First-principles data

C16H22O2 (space group No. 2) | r²SCAN+rVV10 | G-modulus 5.6 GPa | E 14.5 GPa | Poisson's ratio 0.28 | density ρ 1.24 g/cm^3 | K 10.2 GPa | universal elastic anisotropy index 3.1